At the DFT (PBE) level, SiZrCN (space group P4/mmm, No. 123) shows a Debye temperature ΘD from the average sound velocity of 776.0 K.
According to DFT (PBEsol), stannite CuZn2GaS4 (uniaxial ε_[001] = +2%, ε⊥ = 0) has a lowest optical phonon frequency at Γ (imaginary shown as negative) of 87.90 cm-1.
At the r2SCAN meta-GGA level, ZnGeTi2O6 (space group R3, No. 146) ((0001) in-plane biaxial strain of -3%, no out-of-plane cell relaxation) shows a theoretical bandgap of 1.14 eV.
At the DFT (PBEsol) level, niobium arsenide (NbAs) (space group Fm-3m, No. 225) shows a near-Fermi-level density of states (DOS, window half-width ≈ 0.2 eV) of 0.861 states/eV per atom and a mean Fermi velocity ⟨vF⟩ of 5.466 10⁵ m/s.
At the PBE+D3(BJ) level, PtSSe (space group P63mc, No. 186) shows a ρ_calc of 9.043 g cm⁻³, a nearest-neighbor distance averaged over all atoms of 2.484 Å, a lattice parameter a of 3.486 Å, a c lattice constant of 10.68 Å and a Pt-site bond length averaged over the 6 nearest neighbours of 2.503 Å.
According to DFT (PBEsol), AlB2-type VB2 (space group P6/mmm) (-0.8% uniaxial strain along [1-100]) has a lowest optical phonon frequency at Γ (imaginary shown as negative) of 481.4 cm-1.
At the PET-MAD-S 1.6 (machine-learned potential) level, ordered Ta0.5Nb0.5N (space group P3m1, No. 156) (uniaxially strained by -2% along [11-20]) shows a mean atomic volume of 10.5 A^3/atom.
According to mBJ, NaBaHfBiO6 (space group P4/nmm) has a theoretical bandgap of 2.69 eV.